According to DFT-HSE06, O2 on Se's site in free-standing monolayer InSe (remark: the defect holds the carrier little better than the perfect sheet does; such values missed their lab check) has an ε(+1/+2) − Ev of -0.46 eV, an Ec − ε(+1/+2) of 2.72 eV, a Fermi-level position of the +2/+1 charge-state transition, with the vacuum level as zero of -6.89 eV, an ε(0/+1) − Ev of -0.19 eV, an Ec − ε(0/+1) of 2.45 eV and a Fermi-level position of the +1/0 charge-state transition, with the vacuum level as zero of -6.62 eV.